SrCe3Hg4 in Im-3m | DFT-HSE06 (remark: doubtful: it includes the strain energy of another functional's geometry) | excess enthalpy over a mechanical mixture of Pm-3m CeHg and Pm-3m SrHg 34.25 meV atom⁻¹